Calculated properties

When HfZrTi2Pd4Cu4Al4 [I-42m, #121] is calculated with r2SCAN, the density of states within about 0.4 eV of the Fermi level is 0.423 states/eV per atom and the energy of mixing from HfTiPd2Cu2Al2 and ZrTiPd2Cu2Al2 in the P-4m2 structure is 0.099 meV/atom.

When a neutral Cu-on-Sc antisite (6-fold site) in CsSc3Cu2Te6 [C2/m] (36-atom cell, from the pure elements) is calculated with MACE-MPA-0 (machine-learned potential), the formation energy is 3.8 eV.

We ran r²SCAN+SOC on Ge on the Si site (Ge_Si) in LiNi2Si [Fm-3m, #225] (substitution level 1/8) and found that its substitution energy is 0.7 eV.

When HfZrCS [P-3m1] is calculated with r2SCAN, the density of states within about 0.4 eV of the Fermi level is 0.211 states/eV per atom.

When Mg on the Ga site (Mg_Ga) (site 7 of 7) in Ga7P4As3 [Cm, #8] (substitution level 1/14) is calculated with PET-MAD-S 1.6 (machine-learned potential), the substitution energy is 0.2 eV.

When LiZrCuAu3 [R3m, #160] is calculated with MACE-MPA-0 (machine-learned potential), the formation energy is -0.2 eV per atom.

We ran r²SCAN+rVV10 on Hg3Zn5FeSe9 [Cm, #8] (close dopant pair) and found that its computed gap between filled and empty levels is 0.035 eV.

We ran r2SCAN on Se on the Br site (Se_Br) (site 4 of 5) in Y6NiBr10 [P-1, #2] (substitution level 1/20) and found that its substitution energy is 0.9 eV.